Computed values

Calculations on a Ga atom (bonded to 4 O at 1.80 to 1.89 Å) in amorphous InGaZnO4 (cooled at 3 K/ps) (defect-free, quenched sample 8) with LAK on r²SCAN geometries (remark: such values missed their lab check; a learned potential made the glass; the sign means little, as η is near 1) yield a NQCC C_Q for Ga-71 of -14.7 MHz.